* O(2×1)/Mo(110) with threefold-hollow adsorption at θ_O = 0.5, surface Mo atom (bonded to O and 10 Mo, and to O of the adsorbate; 1.1 Å below the adsorbate-free surface's top heavy atom; one of 2 alike) beside intact adsorbed Hf(OMe)4, coverage 0.89 per nm²: RPBE ΔSCF on r2SCAN+rVV10 geometries (remark: its lab check passed, but had no case like this) core-level Mo 3d5/2 binding energy (from the Fermi level, calibrated to one measured line) 228.11 eV, core-level Mo 3d5/2 binding-energy shift (relative to the substrate's own line) 0.22 eV